First-principles data

K2Ge3As3 in Pnnm, no. 58 was studied in r2SCAN+rVV10, where its K 3p electron count per atom (filled states) equals 6.0, its barycentre of the filled part of the K 3p band referenced to the valence band edge Ev equals -14.42 eV, its Ge 4s electron count per atom (filled states) equals 1.4, its barycentre of the filled part of the Ge 4s band referenced to the valence band edge Ev equals -8.41 eV, its Ge 4p electron count per atom (filled states) equals 2.6 and its As 4s electron count per atom (filled states) equals 1.6.
Hf2MoZn2 in Cmmm, no. 65 was studied in DFT-r2SCAN, where its Hf 5d electron count per atom (filled states) equals 3.2, its centroid of the occupied Hf 5d PDOS (EF = 0) equals -1.88 eV, its Mo 4d electron count per atom (filled states) equals 5.5, its centroid of the occupied Mo 4d PDOS (EF = 0) equals -1.57 eV, its Zn 3d electron count per atom (filled states) equals 9.9 and its centroid of the occupied Zn 3d PDOS (EF = 0) equals -7.42 eV.
Within DFT-r2SCAN, Nb3Ru4Ga in R-3m, no. 166 is found to have a Ga 4p electron count per atom (filled states) of 2.3 and a centroid of the occupied Ga 4p PDOS (EF = 0) of -4.22 eV.
Within DFT-r2SCAN, Sr2Cu in C2/m, no. 12 is found to have a Cu 3d electron count per atom (filled states) of 9.9 and a centroid of the occupied Cu 3d PDOS (EF = 0) of -2.91 eV.
Yb5Sn3 in I4/mcm, no. 140 was studied in DFT-r2SCAN, where its Sn 5p electron count per atom (filled states) equals 3.0 and its centroid of the occupied Sn 5p PDOS (EF = 0) equals -1.96 eV.
Within r2SCAN+U, TiTaO4 in Pc, no. 7 is found to have a Ti 3d electron count per atom (filled states) of 2.1, a barycentre of the filled part of the Ti 3d band referenced to the valence band edge Ev of -3.28 eV, a Ta 5d electron count per atom (filled states) of 2.3, a barycentre of the filled part of the Ta 5d band referenced to the valence band edge Ev of -6.29 eV, an O 2p electron count per atom (filled states) of 4.9 and a barycentre of the filled part of the O 2p band referenced to the valence band edge Ev of -4.98 eV.
Within DFT-r2SCAN, CaIrZnGa in Amm2, no. 38 is found to have a Ga 4p electron count per atom (filled states) of 2.5 and a centroid of the occupied Ga 4p PDOS (EF = 0) of -3.11 eV.
NiIrZnIn in F-43m, no. 216 was studied in DFT-r2SCAN, where its In 5s electron count per atom (filled states) equals 1.2, its centroid of the occupied In 5s PDOS (EF = 0) equals -7.11 eV, its In 5p electron count per atom (filled states) equals 2.6 and its centroid of the occupied In 5p PDOS (EF = 0) equals -4.35 eV.
Within DFT-r2SCAN, CaPd2Pt in R-3m is found to have a Pd 4d electron count per atom (filled states) of 9.4, a centroid of the occupied Pd 4d PDOS (EF = 0) of -2.86 eV, a Pt 5d electron count per atom (filled states) of 9.2 and a centroid of the occupied Pt 5d PDOS (EF = 0) of -2.71 eV.
Within DFT-r2SCAN, LaAs2P3 in P21/m, no. 11 is found to have a La 5d electron count per atom (filled states) of 1.9, a centroid of the occupied La 5d PDOS (EF = 0) of -3.60 eV, a La 4f electron count per atom (filled states) of 0.2, a centroid of the occupied La 4f PDOS (EF = 0) of -1.99 eV, an As 4s electron count per atom (filled states) of 1.6 and a centroid of the occupied As 4s PDOS (EF = 0) of -11.08 eV.
C13H9NO3 in P-1, no. 2 was studied in r2SCAN+rVV10, where its C 2p electron count per atom (filled states) equals 2.7, its barycentre of the filled part of the C 2p band referenced to the valence band edge Ev equals -4.83 eV, its H 1s electron count per atom (filled states) equals 0.7, its barycentre of the filled part of the H 1s band referenced to the valence band edge Ev equals -5.92 eV, its O 2p electron count per atom (filled states) equals 4.5 and its barycentre of the filled part of the O 2p band referenced to the valence band edge Ev equals -4.26 eV.
Er3Au3Sb4 in I-43d, no. 220 was studied in DFT-r2SCAN, where its Sb 5p electron count per atom (filled states) equals 3.7 and its barycentre of the filled part of the Sb 5p band referenced to the valence band edge Ev equals -2.78 eV.
Within DFT-r2SCAN, rhombohedral Ca3SiO5 in R3m is found to have a Si 3p electron count per atom (filled states) of 0.9, a barycentre of the filled part of the Si 3p band referenced to the valence band edge Ev of -4.47 eV, an O 2p electron count per atom (filled states) of 5.3 and a barycentre of the filled part of the O 2p band referenced to the valence band edge Ev of -2.55 eV.
Ga3AlN4 in Pm, no. 6 was studied in DFT-r2SCAN, where its N 2p electron count per atom (filled states) equals 4.3 and its barycentre of the filled part of the N 2p band referenced to the valence band edge Ev equals -2.71 eV.
Pd8Zn2Se in P4/mmm, no. 123 was studied in DFT-r2SCAN, where its Pd 4d electron count per atom (filled states) equals 9.4, its centroid of the occupied Pd 4d PDOS (EF = 0) equals -2.59 eV, its Zn 3d electron count per atom (filled states) equals 10, its centroid of the occupied Zn 3d PDOS (EF = 0) equals -6.83 eV, its Se 4p electron count per atom (filled states) equals 4.2 and its centroid of the occupied Se 4p PDOS (EF = 0) equals -5.41 eV.
Sr3HgIn in Cmcm, no. 63 was studied in DFT-r2SCAN, where its Hg 5d electron count per atom (filled states) equals 10, its centroid of the occupied Hg 5d PDOS (EF = 0) equals -7.46 eV, its In 5s electron count per atom (filled states) equals 1.7, its centroid of the occupied In 5s PDOS (EF = 0) equals -5.06 eV, its In 5p electron count per atom (filled states) equals 3.5 and its centroid of the occupied In 5p PDOS (EF = 0) equals -0.94 eV.